With DFT-LDA, we obtain for ZnSe2 in P-3m1 a mean atomic volume of 20 A^3/atom.
Calculations on orthorhombic In2Al2N3P in Pmm2 with MS2 yield a mean atomic volume of 15 A^3/atom.
Calculations on orthorhombic MoReS2Te2 in Pmn2_1 with rev-vdW-DF2 yield a mean atomic volume of 22 A^3/atom.
Calculations on monoclinic Co2AgPd intermetallic in P2/m (ε_[001] = -0.5%, uniaxial) with EAM (force field) yield a mean atomic volume of 14 A^3/atom.
Calculations on orthorhombic TiTaO4 (titanium tantalum oxide) in Cmc2_1 (external pressure of 5 GPa) with GGA-PBEsol yield a mean atomic volume of 11 A^3/atom.
Calculations on tetragonal Sr2H2ClBr in P4mm (ε_[100] = -1.6%, uniaxial) with GGA-PBEsol yield a mean atomic volume of 20 A^3/atom.
With GGA-PBEsol, we obtain for Mg2Cd4Se3Te3 in P3m1 (at 1.5 GPa) a mean atomic volume of 30 A^3/atom.
With GGA-PBEsol, we obtain for orthorhombic CuInPCl in I2_12_12_1 ((001) in-plane biaxial strain of +1%) a mean atomic volume of 23 A^3/atom.
Calculations on trigonal TiMo3CN3 in P3m1 ((0001) in-plane biaxial strain of -1.6%) with GGA-PBEsol yield a mean atomic volume of 10 A^3/atom.
Calculations on Al4GaB7N12 in P3m1 with GGA-PBEsol yield a mean atomic volume of 8 A^3/atom.
Calculations on InAl in R-3m (at 8 GPa) with SevenNet-l3i5 (machine-learned potential) yield a mean atomic volume of 20 A^3/atom.
Calculations on NaSb2 in Fd-3m with GGA-PBEsol yield a mean atomic volume of 29 A^3/atom.